Compound & Case & Theory & Remark & Energy relative to the polar orthorhombic Pca2_1 film [meV per formula unit] \\
\hline
HfO$_2$ in the monoclinic P21/c phase & clamped to the polar phase's (101) plane at 0% biaxial strain, in its own lowest orientation & DFT-r2SCAN & not checked against measurements; the monoclinic phase is strongly distorted & 42.4 \\